Computed values

MnVI6 in C2/m | r2SCAN+U+rVV10 | formation energy: -0.52 eV per atom
Fr2SeI4 in I4/mmm | r2SCAN+rVV10 | formation energy: -0.96 eV per atom
Rb2CrSnF6 in C2/m, No. 12 | r2SCAN+U | formation energy: -2.71 eV per atom
La2Mg12Ag5 in R-3m | DFT (r2SCAN) | formation energy: -0.16 eV per atom
Co3Ni12Rh in P4/mmm | DFT (r2SCAN) | formation energy: 0.01 eV per atom
Na3GaP2 in Ibam, No. 72 | DFT (r2SCAN) | formation energy: -0.54 eV per atom
BaCu2SnGe in P4/nmm, No. 129 | DFT (r2SCAN) | formation energy: -0.33 eV per atom
Sr2CoGaN in P4/mmm, No. 123 | DFT (r2SCAN) | formation energy: -0.45 eV per atom
TiV2Mo2 in Cmcm, No. 63 | DFT (r2SCAN) | formation energy: -0.07 eV per atom
Sc3ZnAl2 in P4/mmm, No. 123 | DFT (r2SCAN) | formation energy: -0.46 eV per atom
Hf6PtIn2 in P-62m, No. 189 | DFT (r2SCAN) | formation energy: -0.43 eV per atom
CoPd4Al5 in P4/mmm, No. 123 | DFT (r2SCAN) | formation energy: -0.81 eV per atom
Ca2LaBiO6 in R-3, No. 148 | DFT (r2SCAN) | formation energy: -2.58 eV per atom
Mn4SnS8 in R-3m, No. 166 | DFT (r2SCAN) | formation energy: -0.75 eV per atom
TiVFeRu in P4mm, No. 99 | DFT (r2SCAN) | formation energy: -0.35 eV per atom
SbAs2 in C2/m, No. 12 | r2SCAN+rVV10 | formation energy: 0.08 eV per atom
SrFe(PO4)2 in P-1, No. 2 | r2SCAN+U | formation energy: -2.40 eV per atom
Y5HfAs6 in C2/m, No. 12 | DFT (r2SCAN) | formation energy: -1.70 eV per atom
KV3O6(SeO3)2 in P63 | DFT (r2SCAN) | formation energy: -1.94 eV per atom
AgZn4Sn in F-43m, No. 216 | DFT (r2SCAN) | formation energy: 0.11 eV per atom
Fe2SnI8 in C2/m, No. 12 | r2SCAN+U+rVV10 | formation energy: -0.30 eV per atom
Tl2Sc2PaS6 in C2/m, No. 12 | r2SCAN+rVV10 | formation energy: -1.66 eV per atom
Ru2TaGe in I4/mmm, No. 139 | DFT (r2SCAN) | formation energy: -0.40 eV per atom
LaSc3 in P-6m2, No. 187 | DFT (r2SCAN) | formation energy: 0.09 eV per atom